Simulation summary

rev-vdW-DF2//r2SCAN+rVV10 predicts that the reaction SiH2Br2(g) → SiH2Br* + Br* (dissociative adsorption) at the two atoms of one dimer (bare Ge and bare Ge) on otherwise H-passivated Ge(001)-2×1 surface (slab model with a 2.56 nm² lateral cell) (remark: not checked against measurements) has a pre-reaction adsorption energy, negative when bound of -0.43 eV and an energy of the product relative to the separated reactants of -1.46 eV.
HSE06-D3(BJ)//r2SCAN+rVV10 with a ωB97M-V cluster correction predicts that the reaction O-SiH3* + HCOOH → O-SiH2(O2CH)* + H2 (co-reactant's ligand exchange; following O-H* + SiH3(NiPr2) → O-SiH3* + HNiPr2; the grafted Si is bonded to one O of the surface) on α-cristobalite SiO2(101) surface with 4.9 single silanol groups/nm² (simulation box cross-sectional area: 1.63 nm2) (remark: not checked against measurements) has a reactant E_ad (negative for exothermic adsorption) of -0.76 eV, a ΔE_rxn (separated reactants → separated products) of -0.86 eV, an E(adsorbed products before desorption) − E(separated reactants) of -0.91 eV and an energy cost of releasing the product molecule from the surface into the gas phase of 0.05 eV.
rev-vdW-DF2//r2SCAN+rVV10 gives the reaction Si-H* + LaCp3 → Si-La(C5H5)2* + CpH (ligand exchange on a hydrogen-ended surface) on Si(100)-(2×1), with one H on each dimer atom (1.18 nm² cell) (remark: not checked against measurements) a reactant E_ad (negative for exothermic adsorption) of -0.77 eV, a ΔE_rxn (separated reactants → separated products) of 0.94 eV, a reaction energy ΔE at the best site sampled, with reactants and products at infinite separation of 0.67 eV, an E(adsorbed products before desorption) − E(separated reactants) of 0.20 eV and an energy cost of releasing the product molecule from the surface into the gas phase of 0.73 eV.
HSE06-D3(BJ)//r2SCAN+rVV10 gives the reaction Ga-N-H* + TiCl4 → Ga-N-TiCl3* + HCl (next cycle's ligand exchange; following N-H* + GaMe3 → N-GaMe2* + CH4 and then N-GaMe2* + NH3 → N-GaMe(NH2)* + CH4 and then N-GaMe(NH2)* + NH3 → N-Ga(NH2)2* + CH4; the grafted Ga is bonded to one N and one NH2 of the surface) on β-Si3N4(0001) with respective NH2 and NH surface densities of 6.0 and 6.0 nm⁻² (simulation box cross-sectional area: 1.50 nm2) (remark: not checked against measurements) a reactant E_ad (negative for exothermic adsorption) of -2.19 eV, a ΔE_rxn (separated reactants → separated products) of -0.32 eV, a reaction energy ΔE at the best site sampled, with reactants and products at infinite separation of -0.95 eV, an E(adsorbed products before desorption) − E(separated reactants) of -1.44 eV and an energy cost of releasing the product molecule from the surface into the gas phase of 1.12 eV.
rev-vdW-DF2//r2SCAN+rVV10 predicts that the reaction H2O(g) → OH* + H* (dissociative adsorption; OH goes to the Ge atom and H to the Sn atom) at the two atoms of one dimer (bare Ge and bare Sn) on clean Ge(001)-2×1 (2.56 nm² cell) (remark: not checked against measurements) has a pre-reaction adsorption energy, negative when bound of -0.51 eV and an energy of the product relative to the separated reactants of -0.52 eV.
RPBE//r2SCAN+rVV10 gives the ligand transfer F* + HI → I* + HF, which hands I to the added Zr atom (originally bonded to 6 F) on β-ZrF4(100) with one added ZrF4 unit (periodic surface cell, 1.54 nm² in area) (remark: not checked against measurements) a binding energy of the reactant on the surface before reaction (negative if bound) of 0.10 eV, a ΔE_rxn (separated reactants → separated products) of 0.55 eV, an energy of reaction from the isolated reactants to the adsorbed products, without desorption of 0.38 eV and a reaction energy of the product desorption step of 0.17 eV.
rev-vdW-DF2//r2SCAN+rVV10 gives the reaction O-SnBr3* + H2O → O-SnBr2(OH)* + HBr (co-reactant's ligand exchange; following O-H* + SnBr4 → O-SnBr3* + HBr; the grafted Sn is bonded to one O and two OH of the surface) on hydroxylated β-Ga2O3(010), with 5.8 terminal OH and 5.8 bridging OH per nm² (1.37 nm² cell) (remark: not checked against measurements) a pre-reaction adsorption energy, negative when bound of -0.80 eV, a ΔE_rxn from the separated reactants to the separated products of 0.70 eV and an overall reaction energy at the best site found, separated reactants to separated products of 0.46 eV.
RPBE//r2SCAN+rVV10 predicts that the ligand transfer F* + HCOOH → HCOO* + HF, which hands HCOO to a top La atom (originally bonded to 9 F) on LaF3(0001) surface (periodic surface cell, 1.33 nm² in area) (remark: not checked against measurements) has a binding energy of the reactant on the surface before reaction (negative if bound) of -0.35 eV, a ΔE_rxn (separated reactants → separated products) of 0.41 eV, an energy of reaction from the isolated reactants to the adsorbed products, without desorption of -0.01 eV and a reaction energy of the product desorption step of 0.42 eV.
HSE06-D3(BJ)//r2SCAN+rVV10 with a ωB97M-V cluster correction gives the etch step (*Ge)GeCl3 + H(g) → *Ge• + GeHCl3(g) (H• breaking the last Ge-Ge back bond; once the site has reacted with 2 Cl2) on Si0.5Ge0.5(100)-(2×1), with one Cl on each dimer atom (at a site with one Ge that starts bonded to Cl at 2.17, Cl at 2.17, Cl at 2.19 and Ge at 2.57 Å, whose 2.57 Å bond breaks, 1.22 nm² cell) (remark: not checked against measurements; includes the strain of a crowded layer; one random arrangement of the alloy) an initial-state adsorption energy E_ad (negative for binding) of 0.03 eV.
HSE06-D3(BJ)//r2SCAN+rVV10 predicts that the reaction SiH2Cl2 → SiH2Cl* + Cl* (dissociative adsorption) on bare wurtzite ZnO(10-10) (1.34 nm² cell) (remark: not checked against measurements; includes a rearrangement of the surface) has a reactant E_ad (negative for exothermic adsorption) of -2.89 eV.
HSE06-D3(BJ)//r2SCAN+rVV10 predicts that the reaction N2H4(g) → N2H3* + H* (dissociative adsorption; N2H3 goes to the In atom and H to the N atom) at two top atoms that face each other across a trough (bare In and bare N) on bare InN(10-10) surface (slab model with a 1.61 nm² lateral cell) (remark: not checked against measurements) has a pre-reaction adsorption energy, negative when bound of -1.81 eV and an energy of the product relative to the separated reactants of -2.39 eV.
HSE06-D3(BJ)//r2SCAN+rVV10 predicts that the reaction H(g) + CH3* → CH4(g) (abstraction by a radical) at a surface Si atom on 3C-SiC(001) (2×1), H-covered apart from the site (neighbouring Si site occupied by H, cell area 1.52 nm²) (remark: not checked against measurements; the surface has already gained unpaired spins) has a pre-reaction adsorption energy, negative when bound of -0.58 eV.
ωB97M-V//r2SCAN+rVV10 predicts that the ligand transfer O* + BF3 → O-BF2* + F*, which hands F to a top Hf atom (originally bonded to 5 O) on bare amorphous HfO2 (1.19 nm² cell) (remark: not checked against measurements; a ligand has nearly transferred in the adsorbed state; one patch of a glass that a learned potential made) has a binding energy of the reactant on the surface before reaction (negative if bound) of -2.44 eV.
r2SCAN+rVV10 gives the ligand transfer F* + Zn(CH3)2 → CH3* + ZnF(CH3), which hands CH3 to a top Zn atom (originally bonded to 5 F) on ZnF2(110) surface (periodic surface cell, 1.65 nm² in area) (remark: not checked against measurements) a binding energy of the reactant on the surface before reaction (negative if bound) of -0.85 eV, a ΔE_rxn (separated reactants → separated products) of 1.15 eV, an energy of reaction from the isolated reactants to the adsorbed products, without desorption of -0.79 eV, a reaction energy of the product desorption step of 1.94 eV and an overall reaction energy for the lowest-energy surface structure found, separated reactants to separated products of 1.02 eV.
ωB97M-V//r2SCAN+rVV10 gives the reaction AsH3(g) → AsH2* + H* (dissociative adsorption; AsH2 goes to the In atom and H to the As atom) at two bonded surface atoms (bare In and bare As) on bare InAs(110) surface (slab model with a 1.57 nm² lateral cell) (remark: not checked against measurements) a pre-reaction adsorption energy, negative when bound of -0.62 eV and an energy of the product relative to the separated reactants of -0.72 eV.
ωB97M-V//r2SCAN+rVV10 gives the ligand transfer O* + TaF5 → O-TaF4* + F*, which hands F to a top Mg atom (originally bonded to 5 O) on MgO (100) surface, no adsorbates (periodic surface cell, 1.41 nm² in area) (remark: not checked against measurements) a binding energy of the reactant on the surface before reaction (negative if bound) of -3.31 eV and an E(product) − E(separated reactants) of -0.60 eV.
rev-vdW-DF2//r2SCAN+rVV10 gives the reaction C2H4(g) → C2H4* (addition to dangling bonds; one C atom bonds to each site) at two top atoms that face each other across a trough (bare C and bare C) on otherwise H-covered diamond(110) (1.07 nm² cell) (remark: not checked against measurements) a pre-reaction adsorption energy, negative when bound of -0.14 eV and an energy of the product relative to the separated reactants of -3.62 eV.
HSE06-D3(BJ)//r2SCAN+rVV10 predicts that the reaction O-Ta(NMe2)4* + H2O → O-Ta(NMe2)3(OH)* + HNMe2 (co-reactant's ligand exchange; following O-H* + Ta(NMe2)5 → O-Ta(NMe2)4* + HNMe2; the grafted Ta is bonded to one O and one OH of the surface) on amorphous Ta2O5 surface bearing 4.7 OH groups per nm² (slab model with a 1.27 nm² lateral cell) (remark: not checked against measurements; one patch of a glass that a learned potential made) has a pre-reaction adsorption energy, negative when bound of -0.10 eV, a ΔE_rxn from the separated reactants to the separated products of 0.03 eV, an overall reaction energy at the best site found, separated reactants to separated products of -0.75 eV, an energy of reaction from isolated reactants to adsorbed products, before any product desorbs of -0.82 eV and an E_des (product) of 0.85 eV.
rev-vdW-DF2//r2SCAN+rVV10 predicts that the reaction AlMe2(OiPr) → AlMe(OiPr)* + Me* (dissociative adsorption) on bare α-Al2O3(0001) (1.37 nm² cell) (remark: not checked against measurements) has a reactant E_ad (negative for exothermic adsorption) of -4.72 eV, an energy of reaction from isolated reactants to product of -4.74 eV and a reaction energy from the separated reactants to the product, at the best site found of -4.78 eV.
r2SCAN+rVV10 gives the reaction OH* + phenol → OPh* + H2O (surface group's replacement) on hydroxylated rutile SnO2(110), with 4.7 terminal OH and 4.7 bridging OH per nm² (1.29 nm² cell) (remark: not checked against measurements; sensitive to the slab's thickness) a pre-reaction adsorption energy, negative when bound of -0.88 eV, a ΔE_rxn from the separated reactants to the separated products of 0.05 eV, an overall reaction energy at the best site found, separated reactants to separated products of -0.04 eV, an energy of reaction from isolated reactants to adsorbed products, before any product desorbs of -0.70 eV and an E_des (product) of 0.74 eV.
r2SCAN+rVV10 predicts that the etch step CH3F(g) → CH3 (on 1 O) + F (on 3 Y) (CH3F breaking its C-F bond) on bare C-type (bixbyite) Y2O3(111) (simulation box with 1.94 nm² in-plane area) (remark: not checked against measurements) has an initial-state adsorption energy E_ad (negative for binding) of -0.79 eV and an E(product) − E(separated reactants) of -3.01 eV.